Computed values

Compound	Case	Functional	Remark	Result
amorphous Al2O3 with 7.2 OH/nm²	reaction O-H* + MoCp2H2 → O-MoH2(C5H5)* + CpH (MoCp2H2 = bis(cyclopentadienyl)dihydridomolybdenum) at a full inhibitor layer of acetic acid (bound by AcOH + OH* → C2H3O2* + H2O; 5.4 per nm²), less one molecule per cell,, 1.11 nm² cell	ωB97M-V//r2SCAN+rVV10	not checked against measurements; one patch of a glass that a learned potential made; the reference layer relaxed to a lower form; the separated products may be too high; the slab has a lower form	energy of the separated products relative to the separated reactants 1.44 eV
amorphous HfO2 with 6.7 OH/nm²	reaction [C5H13O2Si]* + Ru(tmm)(CO)3 → [C5H13O2Si]Ru(tmm)(CO)2* + CO (Ru(tmm)(CO)3 = tricarbonyl(trimethylenemethane)ruthenium) at a full inhibitor layer of trimethoxy(propyl)silane (bound by Si(nPr)(OMe)3 + H* → SiC5H13O2* + CH4O; 2.5 per nm²), less one molecule per cell,, 1.19 nm² cell	r2SCAN+rVV10	not checked against measurements; one patch of a glass that a learned potential made	energy of the adsorbed products relative to the separated reactants 0.70 eV; energy of the separated products relative to the separated reactants 0.87 eV
elementary step CH3C(N)NCH(CH)CH2* → CH3C(N)N* + CH2CHCH* on CoAl(110) with mixed Al/Co termination	-	r2SCAN+rVV10//rev-vdW-DF2	not checked against measurements; the slab's lower magnetic state isn't used	reaction energy E_rxn, non-interacting separate adsorbates -0.36 eV
the reaction NiCl2* + Si* → NiCl* + SiCl* on Ni/Si-terminated NiSi(111)	-	rev-vdW-DF2	this method puts whole depositions too far uphill	reaction energy E_rxn, non-interacting separate adsorbates -0.37 eV